Simulation summary

gaseous InH(OMe)⁺ (cation of: hydrido(methoxo)indium) was studied in ωB97M-V//ωB97X-D3(BJ), where its multiplicity of the most stable spin state equals 1.